Simulation summary

Ac4N3 in R-3m, no. 166 / Eliashberg theory (on r2SCAN's linear response, with PBEsol's spin-orbit correction) / electronic heat capacity coefficient calculated with r2SCAN, after any correction for spin-orbit interaction: 9.15 mJ/(mol K²) / anisotropic Eliashberg Tc (r2SCAN, with any spin-orbit correction): 0.4 K / electron-phonon coupling constant λ: 0.40 / isotropic Eliashberg Tc: 0.3 K / clean-limit London penetration depth (r2SCAN, with any spin-orbit correction): 83 nm / ξ_clean (r²SCAN, incl. spin-orbit coupling correction, if any): 1699 nm